Within r2SCAN+D4, Ga_S[0] in In3GaSe3S (#156) (32-atom cell, from the pure elements) (remark: doubtful: it includes the strain energy of another functional's geometry) is found to have a formation energy of 3.69 eV.
A neutral Si vacancy in MoSiC2 (R3m) (28-atom cell, from the pure elements) was studied in PBEsol (remark: doubtful: it includes the strain energy of another functional's geometry), where its formation energy equals 4.01 eV.